DFT results

Calculations on lanthanum replacing zirconium (La_Zr) in monoclinic ZrO₂ (charge 0, spin 1/2, about C1 symmetry, nucleus: O with 1 O at 2.10 Å and 4 Zr at 2.21 to 2.47 Å, 2.1 Å from the atom with the most spin) with HSE06 (remark: a lower, rearranged state exists) yield a net p spin on the atom (in its PAW sphere) of 0.391 electrons.
Calculations on substitutional Br at the Mo site 3.1 Å below the Si-terminated (112) surface of tetragonal MoSi₂ (Br relaxes off the site) with rev-vdW-DF2 (remark: this method missed its lab check on pure metals; metastable, as a structure with a displaced host atom lies over 1 eV lower) yield a substitution energy (Br taken from gaseous HBr minus ½ H2, Mo returned to solid Mo) of 5.83 eV.
With r2SCAN+rVV10, we obtain for a threefold-coordinated Ge atom with one dangling bond and three O neighbours, near the interface between GeO₂ and Ge(001) (3.7 Å into the amorphous GeO2 from interface 2, total charge 0, reaction: Ge-H + HF → Ge-F + H2) (remark: one path at one site in one model; not checked against measurements) an energy of the initial state relative to the neutral passivated site alone and HF in the gas of -0.67 eV, an energy of the transition state relative to the neutral passivated site alone and HF in the gas of 1.16 eV, an energy of the final state relative to the neutral passivated site alone and HF in the gas of -0.55 eV and a reaction energy from separated reactants to separated products of -0.41 eV.
Calculations on gaseous SiH3SiHSiH2SiH3 with ωB97M-V//ωB97X-D3(BJ) (remark: not checked against measurements) yield an adiabatic electron affinity of 2.36 eV.
With PBEsol on r2SCAN+rVV10 geometries, we obtain for rutile TiO2 with 2 Y for Ti and 2 F for O in 8 formula units (lowest arrangement found, stress-free, space group P1, the ideal rutile cell's axes a ≤ b) (remark: not checked against measurements; the rutile cell is partly reconstructed) a mean Born effective charge of O along a of -2.40 e, a mean Born effective charge of O along b of -2.54 e, a mean Born effective charge of O along c of -3.06 e, a mean Born effective charge of F along a of -1.49 e, a mean Born effective charge of F along b of -1.45 e and a mean Born effective charge of F along c of -1.68 e.
With LAK on r2SCAN geometries, we obtain for an O atom (bonded to 1 In, 1 Ga and 1 Zn; 3.87 Å from the defect) at an O vacancy (charge 0; the missing O was bonded to 2 Ga and 1 Zn; nearest metals Ga at 1.6 Å, Ga at 1.6 Å, Zn at 2.4 Å, Zn at 3.2 Å and Zn at 3.6 Å) in amorphous In-Ga-Zn oxide (In:Ga:Zn = 1:1:2) (remark: such values missed their lab check; a learned potential made the glass) a quadrupole coupling C_Q of ¹⁷O of 3.34 MHz.
With HSE06, we obtain for silver replacing silicon (Ag_Si) in 4H-SiC (space group P6₃mc, No. 186) (on the hexagonal site of Si, net spin 1 μB at charge -2 and 0 μB at charge -3, in a metastable form at charge -3) a mass-weighted displacement ΔQ between the charge states (-2/-3) of 0.60 amu^½ Å and a largest displacement of an atom between the charge states (-2/-3) of 0.04 Å.
With transition-state theory with Eckart tunneling on PBE0-D3(BJ)//ωB97X-D3(BJ) (ωB97X-V for some structures), we obtain for the gas-phase reaction MoOF4 + C6H5OH → Mo(OC6H5)(OH)F4 (second reactant: a molecular model of a phenolic hydroxyl; surface modeled: an oxidised carbon mask, or a resist) (remark: not checked against measurements) a log10 of the rate constant in cm³ molecule⁻¹ s⁻¹ (100 °C, high-pressure limit) of -26.7, a log10 of the rate constant in cm³ molecule⁻¹ s⁻¹ (200 °C, high-pressure limit) of -24.4, a log10 of the rate constant in cm³ molecule⁻¹ s⁻¹ (300 °C, high-pressure limit) of -22.8 and a log10 of the rate constant in cm³ molecule⁻¹ s⁻¹ (400 °C, high-pressure limit) of -21.6.
Calculations on a surface O atom (bonded to 2 Al, and to Ga of the adsorbate; accepting an H bond from O; level with the adsorbate-free surface's top heavy atom) beside the adsorbed product of the step O-H* + GaEt3 → O-GaEt2* + C2H6 on hydroxylated α-Al2O3(0001), with 15.3 bridging OH per nm² (coverage 0.73 per nm²) with PBEsol ΔSCF on r2SCAN+rVV10 geometries (remark: its lab check passed, but had no case like this; the product may have lower forms) yield a core-level O 1s binding energy (from the vacuum level of the adsorbate-free surface, calibrated to one measured line) of 533.77 eV and a core-level O 1s binding-energy shift (relative to the substrate's own line) of -0.57 eV.
With r2SCAN, we obtain for the coincidence interface of Cu(111) with Al-terminated α-Al2O3(0001) (matched at 13:4 surface cells, rotated by 13.9°, Al2O3 strained by -4.2% and -4.2%) (remark: an idealized interface; the partner is strained, as a thick film wouldn't be) a shortest Cu-Al distance across the interface of 2.61 Å and a shortest Cu-O distance across the interface of 2.04 Å.
With RPBE//rev-vdW-DF2, we obtain for *N₂H₄ + *I → *NH₂NH + *HI on Mo(111) an activation barrier from the separately adsorbed reactants of 2.24 eV.
With r2SCAN, we obtain for an O atom (bonded to 4 Zn; 3.74 Å from the defect) at an O vacancy holding two H (charge +2; as one H on metal and a hydroxyl; the missing O was bonded to 1 Ga and 3 Zn; nearest metals Ga at 1.7 Å, Zn at 2.0 Å, Zn at 2.1 Å, Zn at 2.4 Å and Ga at 3.3 Å) in amorphous mixed oxide of indium, gallium and zinc in the atomic proportions 1:3:6 (remark: such values missed their lab check; a learned potential made the glass; includes a lasting rearrangement of the glass; the sign means little, as η is near 1) a quadrupole coupling C_Q of ¹⁷O of -2.55 MHz and a field-gradient asymmetry η of 0.93.